Calculations on an O atom (bonded to 2 In and 1 Ga; 3.37 Å from the defect) at an O vacancy (charge +2; the missing O was bonded to 3 In; nearest metals In at 2.3 Å, In at 2.5 Å, In at 2.7 Å, Ga at 3.2 Å and Ga at 3.6 Å) in amorphous InGaZnO₄ with a low mass density of 4.75 g cm⁻³ with LAK on r²SCAN geometries (remark: such values missed their lab check; a learned potential made the glass) yield an electric quadrupole coupling constant C_Q of the O-17 nucleus of 4.10 MHz.